DFT results

Within r²SCAN+rVV10, O-for-Bi substitution in a freestanding monolayer of BiOCl (remark: not checked against measurements) is found to have a formation enthalpy of the neutral defect with respect to O2(g) and Bi(s) of 6.77 eV.